First-principles data

monoclinic YNiO$_{3}$
functional: r²SCANh
calculated direct gap E$_{g}$^dir: 1.48 eV
theoretical density: 6.20 g/cc